Computed values

| Compound | Space group | Case | Functional | Calculated band gap Eg [eV] |
|---|---|---|---|---|
| cubic H6Na2Pd | Fm-3m, cubic | ε_[001] = +2%, uniaxial | DD-r2SCANH | 5.06 |